## hydroxylated wurtzite ZnO(0001), with 5.6 bridging OH per nm², reaction OH* + NH3 → NH2* + H2O (surface group's replacement), 1.08 nm² cell
r2SCAN+rVV10 results
remark: the polar slab has an unscreened field
ZPE shift of the forward reaction barrier, from the adsorbed state: -0.07 eV
ZPE(TS) − ZPE(separated reactants): 0.05 eV
zero-point correction to E_ads before reaction: 0.11 eV

## NH2 on Te's site in free-standing monolayer 2H-MoTe2
r2SCAN+rVV10 + spin-orbit coupling results
remark: such values missed their lab check
(0/+) CTL above the VBM: 0.54 eV
(0/+) CTL below the CBM: 0.49 eV
vacuum-referenced (+1/0) charge transition level: -4.40 eV

## TaI5* dissociation to TaI4* + I* on the (110) face of Al-terminated Al3Ta carrying 3.6 CH3CH(CH2)CH3 per nm², 1.4 nm² surface supercell
RPBE//rev-vdW-DF2 results
remark: the layer rearranges into a higher form than its reference, and a lower one may exist; it binds differently on the clean surface
difference in gas-referenced transition-state energy between the covered and clean surfaces (covered − clean): 2.36 eV

## sapphire (Al2O3), cobalt-for-aluminum substitution (CoAl), spin-1/2 center with charge +1 and roughly C3 symmetry
DD-PBE0 on HSE06 geometries results
net spin magnetization summed over all Al sites: 0.01 electrons
net spin magnetization summed over all Co sites: 1.18 electrons
net spin magnetization summed over all O sites: -0.18 electrons

## saddle point for the gas-phase RhCl3 + GeH4 → RhHCl2 + GeH3Cl ligand-exchange reaction, S = 0 pathway, step 2 of 2
ωB97X-D3(BJ) results
distance between the Rh and Cl atoms whose bond is broken in the reaction: 2.32 Å
Mayer bond index of the Rh-Cl bond that the reaction cleaves: 0.70
distance between the Ge and H atoms whose bond is broken in the reaction: 2.29 Å
Mayer bond index of the Ge-H bond that the reaction cleaves: 0.07
Rh–H distance (bond formed in the reaction): 1.49 Å
Mayer bond order of the Rh–H bond formed in the reaction: 0.87

## diamond(111), with one H on each top C atom, after adsorbing 1.1 HF per nm², 0.88 nm² cell
r2SCAN+rVV10 results
remark: a rebuilt layer, which a real surface needn't reach; this coverage is unstable against its neighbours, or a lower structure was missed
Q_Bader (mean) of added H bound to 1 C: -0.03 e
d_H-C (avg.), added H bound to 1 C: 1.044 Å

## W [#229], K impurity
PBEsol on r2SCAN geometries results
remark: the same calculation in r2SCAN missed its lab check on differences between solutes
Q_vac (equilibrium, from the most stable site): 4.63 eV

## (110) face of bare tantalum, ordered monolayer of the phosphonic acid C11H26NO3P (R-PO(OH)2 → RPO3H* + ½ H2, R = 11-aminoundecyl), 5.21 × 10¹⁴ molecules/cm², 2 per cell
r2SCAN+rVV10 on rev-vdW-DF2 geometries results
remark: not checked against measurements
ΔE_rxn per molecule (vs uncoated surface + gas, negative if favourable): -4.21 eV
work function of the unfunctionalized surface: 5.00 eV

## amorphous InGaO_x (In/Ga = 1/5), In atom (neighbours O at 2.11, 2.14, 2.16, 2.24, 2.34 and 2.36 Å; nearest metal Ga at 3.14 Å; 3.28 Å from the defect) at interstitial H (charge +1; as a hydroxyl; nearest metals Ga at 2.3 Å, Ga at 2.5 Å, In at 2.8 Å, Ga at 2.8 Å and In at 3.3 Å)
r2SCAN ΔSCF results
remark: not checked against measurements; a learned potential made the glass; includes a lasting rearrangement of the glass; without the cell's charged background, about 0.2 eV higher per unit of positive charge
ΔBE(In 3d) relative to the In mean in the defect-free film: 0.20 eV

## •Si≡C3 defect near the SiO2/4H-SiC(11-20) interface, 0.8 Å into the 4H-SiC from interface 2, total charge -1, reaction: Si-H → H in one of that atom's back bonds
r2SCAN meta-GGA results
remark: one path at one site in one model; only H's modes are counted; the same calculation in HSE06 missed its lab check
ZPE correction to the forward barrier (H): -0.076 eV
ZPE(TS) − ZPE(initial state), D isotope: -0.054 eV
zero-point correction to the reverse barrier with hydrogen: -0.071 eV
ZPVE correction to the reverse reaction barrier with D: -0.050 eV
reaction ZPE change, products minus reactants, with ¹H: -0.005 eV
zero-point vibrational energy (ZPVE) correction to the energy of reaction, deuterium case: -0.003 eV

## bare (-111) surface of monoclinic ZrO2, N atom (bonded to 3 Si, and to Zr of the surface) of intact adsorbed trisilylamine, adsorbate coverage of 0.75 per nm²
HSE06 ΔSCF on r2SCAN+rVV10 geometries results
remark: not checked against measurements; at best metastable, as a reacted form is lower
N 1s chemical shift referenced to the nitrogen atom bonded to 3 Si in the free SiH3(NSi2H6) molecule: -1.41 eV

## ZrC [#225], gold diffusion via vacancies, substitutional on the Zr site, paired with V_Zr
r2SCAN meta-GGA results
remark: not checked against measurements
vacancy–solute binding energy, positive for attraction: 3.26 eV

## C-type Y2O3, nitrogen-nitrogen pair (NO–NO), spin-1/2 center with charge +3 and roughly C1 symmetry
DD-PBE0 on HSE06 geometries results
net spin magnetization summed over all N sites: 0.87 electrons
net spin magnetization summed over all O sites: 0.06 electrons
net spin magnetization summed over all Y sites: 0.08 electrons

## gaseous GeH2Et, name: ethyldihydridogermanium
binary-encounter-Bethe (BEB) theory on G0W0 levels//ωB97X-D3(BJ) results
remark: not checked against measurements
total ionization cross section at an incident electron energy of 70 eV: 10.8 Å²
total ionization cross section at an incident electron energy of 100 eV: 10.2 Å²
total ionization cross section at an incident electron energy of 200 eV: 7.67 Å²
total ionization cross section at an incident electron energy of 500 eV: 4.33 Å²
total ionization cross section at an incident electron energy of 1000 eV: 2.58 Å²

## α-cristobalite SiO2(101) surface with 4.9 single silanol groups per nm², surface O atom (bonded to Si; 2.8 Å below the adsorbate-free surface's top heavy atom) beside adsorbed atomic F, adsorbate coverage of 0.61 per nm²
PBEsol ΔSCF on r2SCAN+rVV10 geometries results
remark: its lab check passed, but had no case like this; at best metastable, as a reacted form is lower; a bond of the surface opens; less sure, as electrons probably drifted into a level that the hole pulls down; about the mean of a spin-split line
O 1s core-level binding energy (CLBE, from the surface's pre-adsorption vacuum level, aligned to one measured peak): 536.76 eV
O 1s core-level shift with respect to the substrate line: -1.18 eV

## Pd2Si [#189], In_i diffusion
optB86b-vdW on r2SCAN geometries results
remark: not checked against measurements
Em along [001]: 2.74 eV
solution energy at the highest saddle point, relative to bulk In: 3.35 eV

## a-In–Ga–Zn–O with cation ratio In:Ga:Zn = 1:1:2, O atom (of a hydroxyl; neighbours Ga at 1.85 Å (which has 4 O), Zn at 2.20 Å (4 O), In at 2.22 Å (5 O); H at 1.015 Å; 1.01 Å from the defect) at interstitial H (charge +1; as a hydroxyl; nearest metals Ga at 2.5 Å, In at 2.7 Å, Zn at 2.7 Å, Zn at 2.7 Å and Zn at 2.9 Å)
LAK on r2SCAN geometries results
remark: such values missed their lab check; a learned potential made the glass
C_Q (e²qQ/h) of ¹⁷O: -4.67 MHz
EFG asymmetry parameter η: 0.57

## monoclinic HfO2 [P21/c], La on Hf's site next to Nb on Hf's site, charge +2, spin 1, about C1 symmetry
PBEsol on HSE06 geometries results
net spin magnetization summed over all Hf sites: -0.06 electrons
net spin magnetization summed over all La sites: 0.03 electrons
net spin magnetization summed over all Nb sites: 0.00 electrons
net spin magnetization summed over all O sites: 2.03 electrons

## bare anatase TiO2(101), F atom (bonded to C, and to Ti of the surface) of intact adsorbed CHF3, coverage 0.86 per nm²
r2SCAN+rVV10 results
fluorine–carbon bond length: 1.39 Å
bond length between adsorbate F and surface Ti: 2.37 Å
height z (z = 0 at the top heavy atom of the adsorbate-free surface): 1.4 Å

## the reaction MoF6* → MoF5* + F* on Mo(321) precovered with 5.4 Al per nm², 1.11 nm² cell
RPBE//rev-vdW-DF2 results
remark: the top lies below the separated reactants or products
forward activation barrier from the adsorbed reactant: -0.01 eV
TS energy vs. gas-phase reactant: -1.69 eV

## bare NiSi(010), in the setting Pnma, whose b is the shortest axis, recoil ejection of Si from the surface, kick 25° from the outward normal at a random open azimuth to the Si atom, which has 4 Si-Ni and 1 Si-Si bonds to the surface and lies 0.01 Å below the highest atom, 1.13 nm² cell at 0 K
r2SCAN molecular dynamics results
remark: not checked against measurements
estimated residual outward kinetic energy of Si after escape, for a recoil energy of 9.137 eV: 0.42 eV
estimated residual outward kinetic energy of Si after escape, for a recoil energy of 9.856 eV: 1.11 eV

## (001)-oriented silicon with an otherwise bare 2×1 surface and rebonded SB step edges, reaction CH3* + H* → CH4(g) (recombinative desorption) at the two atoms of the upper terrace's last dimer (Si-CH3 and Si-H), surface cell area 4.73 nm²
rev-vdW-DF2//r2SCAN+rVV10 results
remark: not checked against measurements; its electronic state is in doubt; the steps were kept buckled, though a level form with spins is lower in some methods
reaction energy ΔE before by-product desorption, products adsorbed: 1.49 eV

## elementary step N(CH3)3* → CH3N(CH2)CH3* + H* at the Al/Ru-terminated (110) surface of RuAl
r2SCAN+rVV10//rev-vdW-DF2 results
remark: the same calculation in rev-vdW-DF2 missed its lab check; the slab's lower magnetic state isn't used
forward activation barrier from the adsorbed reactant: 0.58 eV
TS energy vs. gas-phase reactant: -0.67 eV

## adsorbate-free Si0.5Ge0.5(100)-p(2×2) (buckled dimers), etch step (*Ge)(*GeCl)(*Si)SiCl → (*Ge)(*Si)SiCl2 + *Ge (Cl moving from its neighbour; once the site has reacted with 1 Cl2), 1.22 nm² supercell
HSE06-D3(BJ)//r2SCAN+rVV10 results
remark: r2SCAN+rVV10 missed its lab check on barriers; one random arrangement of the alloy
ΔE‡: 1.31 eV
ΔE‡_rev: 0.13 eV